orthorhombic KScCl4 in Pbcn by r2SCAN+rVV10 → effective mass of holes in the a direction 2.8 m_0, hole effective mass along the c axis 7.5 m_0
monoclinic Tl2USnTe4 in P2/m by r2SCAN+rVV10 → hole mass along the b-axis 0.19 m_0, hole mass mh at 9 degrees from [101] 0.31 m_0, hole mass mh at 6 degrees from [10−1] 2.9 m_0
CsHgTaCl6 in P312 by r2SCAN+rVV10 → basal-plane hole effective mass 13 m_0, hole effective mass along the c axis 17 m_0
trigonal YRhNpO6 in P-31c by r2SCAN → basal-plane hole effective mass 2.7 m_0, hole effective mass along the c axis 2.8 m_0
rhombohedral Ba3La4O9 in R3 by r2SCAN → basal-plane hole effective mass 3.4 m_0, hole effective mass along the c axis 4.5 m_0
tetragonal ordered Cs0.5Rb0.5InBr4 in I-4 by r2SCAN+rVV10 → basal-plane hole effective mass 3.4 m_0, hole effective mass along the c axis 40 m_0
double perovskite La2MgIrO6 by r2SCAN → hole mass along the b-axis 2.4 m_0, hole effective mass at 7° from the a axis 3.3 m_0, hole eff. mass (7° from ab-plane normal) 16 m_0
tavorite LiMn(PO4)(OH) by r2SCAN+U → hole mass mh at 21 degrees from [10−1] 4.0 m_0, hole mass mh at 16 degrees from [1−11] 7.0 m_0, hole mass mh at 28 degrees from [110] 16 m_0
monoclinic SrGa2Si2O8 in P21/c by r2SCAN → hole mass 6° off the c-axis 5.2 m_0, hole mass along the b-axis 22 m_0, valence-band hole effective mass at an angle of 6° to the reciprocal axis a* 39 m_0
orthorhombic CuAuIn2S4 in Fmm2 by r2SCAN → hole mass along the b-axis 1.2 m_0, hole effective mass along the c axis 1.7 m_0, effective mass of holes in the a direction 6.2 m_0
monoclinic CsInP2Se7 in C2 by r2SCAN+rVV10 → hole mass along the b-axis 0.60 m_0, valence-band hole effective mass at an angle of 18° to the reciprocal axis a* 1.1 m_0, hole mass 18° off the c-axis 11 m_0
rhombohedral ZnGeSe2 in R3m by r2SCAN+rVV10 → basal-plane hole effective mass 0.72 m_0, hole effective mass along the c axis 0.62 m_0